Calculated properties

NbAuSe2 (P63/mmc) by DFT-PBEsol => lowest optical phonon frequency at Γ (imaginary shown as negative) 25.07 1/cm
InCuCoSc (#216) by MACE-MPA-0 (machine-learned potential) => lowest optical phonon frequency at Γ (imaginary shown as negative) 95.54 1/cm
Nb₅Ta₂ (#139) by MACE-MPA-0 (machine-learned potential) => lowest optical phonon frequency at Γ (imaginary shown as negative) 29.23 1/cm
In₄CdP₄Se (#160) by PET-OMat-S (machine-learned potential) => lowest optical phonon frequency at Γ (imaginary shown as negative) 32.28 1/cm
AgCd2AlSe4 (I-42m) by PET-MAD-S 1.6 (machine-learned potential) => lowest optical phonon frequency at Γ (imaginary shown as negative) 35.21 1/cm
CaAg2S2 (P-3m1) by DFT-PBEsol => lowest optical phonon frequency at Γ (imaginary shown as negative) 78.41 1/cm
MoWTa₂ (#99) by DFT-PBEsol => lowest optical phonon frequency at Γ (imaginary shown as negative) 121.6 1/cm
ThK₄O₄ (#12) by SevenNet-0 (machine-learned potential) => lowest optical phonon frequency at Γ (imaginary shown as negative) 85.67 1/cm